## V_O defect in amorphous InGaZnO4 with a low density of 4.75 g/cm³, average over 6 sites, each O site surrounded by 2 In + 1 Ga
HSE06 results
remark: a learned potential made the glass; not checked against measurements; the RPA puts such levels lower in energy
(+2/0) charge transition level below the conduction band minimum, after any downhill hop in each charge state: 0.35 eV